Computed values

crystal & symmetry & system & theory & Cd nearest-neighbour distance at the dislocation core (q = +1) [Å] & Loewdin partial charge of the cadmium atom at the dislocation core, for overall defect charge +1 [e] & distance r from the core center, most stable site, charge state +1 [Å] & percentage excess in Voronoi volume, in the pristine core, at its preferred site in charge state +1 [%] \\
\hline
AlP & F-43m & Cd on Al's site at the Al core of the 30° Shockley partial, Burgers vector 1/6⟨112⟩, line along ⟨110⟩, glide plane (111), core structure: glide set, with its core atoms paired along the line, one defect per 15.5 Å of line & r2SCAN & 2.44 & 1.26 & 0.5 & 3.0 \\